{"formula": "RhCdIn", "sg": "Imma", "xc": "r²SCAN", "remark": "doubtful: the reference from which the result counts may be unsound", "energy of mixing from RhIn2 and RhCd2 in the I4/mcm structure [meV/atom]": -59.59}